Simulation summary

1. intact Si–O bond near the interface between SiO2 and Si(001), 0.7 Å into the amorphous SiO2 from interface 1, total charge 0, reaction: among the atoms of Si-O + HF, a step that breaks F-H and forms Si-F and O-H: r²SCAN+rVV10 (remark: one path at one site in one model; a more direct path may be much lower; not checked against measurements) energy of the transition state relative to the neutral site alone and HF in the gas 0.73 eV
2. a regular Al-O bond near the interface of Al2O3 on Ge(001), 0.9 Å into the amorphous Al2O3 from interface 1, the upper (001) face of Ge against Al2O3, total charge 0, reaction: Al-O + HF → Al-F + H-O: HISS (remark: one path at one site in one model; a route with other bond changes is lower; not checked against measurements) energy of the transition state relative to the neutral site alone and HF in the gas 0.76 eV
3. a regular Hf-O bond near the interface of HfO2 on Ge(001), 1.8 Å into the amorphous HfO2 from interface 1, the upper (001) face of Ge against HfO2, total charge 0, reaction: among the atoms of Hf-O + HF, a step that breaks O-Hf, O-Hf, O-Hf, O-Hf, Hf-O and O-H and forms O-Hf and O-H: HSE06 hybrid DFT (remark: one path at one site in one model; a more direct path may be much lower; not checked against measurements) energy of the transition state relative to the neutral site alone and HF in the gas 0.43 eV
4. an O vacancy near the interface of SiO2 on the polar faces of GaN, 3.0 Å into the amorphous SiO2 from interface 1, the Ga face, (0001), of GaN against SiO2, total charge 0, reaction: among the atoms of Si-Si + HF, a step that breaks Ga-F, Si-Si and O-H and forms Ga-H, Si-F and Si-F: r2SCAN meta-GGA (remark: one path at one site in one model; a more direct path may be much lower; more than one step, with one saddle converged; not checked against measurements) energy of the transition state relative to the neutral site alone and HF in the gas 0.12 eV
5. a regular Si-O bond near the interface of SiO2 on the polar faces of 4H-SiC, 1.7 Å into the amorphous SiO2 from interface 1, the Si face, (0001), of 4H-SiC against SiO2, total charge 0, reaction: among the atoms of Si-O + HF, a step that breaks F-H and forms Si-F and O-H: r2SCAN meta-GGA (remark: one path at one site in one model; a more direct path may be much lower; not checked against measurements) energy of the transition state relative to the neutral site alone and HF in the gas 1.38 eV